interstitial O$_2$ in amorphous Ga-Zn-O (Ga:Zn = 1:2), void-adjacent site where it sits as triplet O$_2$ in charge state 0, neither O bonded to a metal by r2SCAN (remark: a learned potential made the glass; not checked against measurements, and a related check on crystals missed; one site in one model; includes a lasting rearrangement of the glass) => correlation energy U including structural relaxation 0.14 eV
near-interface O vacancy in SiO$_2$/Si(111), within a-SiO$_2$, 2.5 Å beyond interface 2, first shell of 2 Si by r2SCAN (remark: one site in one model; a lower state of another sort isn't counted; the same calculation in HSE06 missed its lab check) => effective Hubbard correlation energy U of the defect at charge +1 -3.01 eV
N on O's site in amorphous InGaZnO4, at an O site originally bonded to Ga at 1.89 Å, Zn at 1.95 Å, In at 2.12 Å by r2SCAN (remark: a learned potential made the glass; not checked against measurements, and a related check on crystals missed; a single hole may be bound too weakly; one site in one model; includes a lasting rearrangement of the glass) => correlation energy U including structural relaxation 0.27 eV
Si$_2$N$_2$O on (001) silicon, Si dangling bond (backed by three Si, a centre of the Pb family) near the interface, at a depth of 0.9 Å in the Si from interface 1 by HSE06 (remark: one site in one model; this method failed its lab check) => effective Hubbard correlation energy U of the defect at charge 0 0.97 eV
interstitial H near the interface of Al2O3 on As-terminated In0.5Ga0.5As(001), 1.3 Å into the In0.5Ga0.5As from interface 2, the lower As-terminated (001) face of In0.5Ga0.5As against Al2O3, bonded to 1 As at charge +1, bonded to 1 As at charge -1 by TASK (remark: one site in one model; not converged with the cell's size; a charge may be bound only by the small cell; the same calculation in HSE06 missed its lab check) => effective Hubbard correlation energy U of the defect at charge 0 -0.50 eV
oxygen interstitial in a-In$_2$O$_3$, site that forms a peroxide in charge state 0, with O–In bond lengths of 2.15 and 2.40 Å for one O and 2.20, 2.23 and 2.26 Å for the other by HSE06 (remark: a learned potential made the glass; not checked against measurements, and a related check on crystals missed; a single hole may be bound too weakly; one site in one model) => correlation energy U including structural relaxation -1.04 eV
vacant O site near the interface of SiO$_2$ on 4H-SiC (0001) and (000-1), 3.1 Å into the a-SiO$_2$ from interface 1, (0001) Si face of 4H-SiC in contact with SiO$_2$, bonded to 2 Si by HISS (remark: one site in one model; the same calculation in HSE06 missed its lab check) => effective Hubbard correlation energy U of the defect at charge +1 -0.94 eV
N_O defect in a-Ga-Zn-O (Ga/Zn = 1/5), at an O position whose bonds to Zn were 1.82, 2.05, 2.12 and 2.18 Å long before the defect was created by HISS (remark: a learned potential made the glass; not checked against measurements, and a related check on crystals missed; a single hole may be bound too weakly; one site in one model) => correlation energy U including structural relaxation 0.97 eV